Calculated properties

formula & symmetry & functional & remark & mixing enthalpy with respect to I4/mmm Ba4SrAu2O8 and I4/mmm Ba4SrAu2S8 [meV atom⁻¹] \\
\hline
Ba4SrAu2S2O6 & C2/m & DFT-LDA & doubtful: it includes the strain energy of another functional's geometry & 84.63 \\